Calculated properties

Calculations on SnGe2SiO8 (P-1) with PBEsol+D3 yield an enthalpy of mixing ΔH_mix from the C2/m end members Ge3SiO8 and Sn3SiO8 of 28.74 meV atom⁻¹.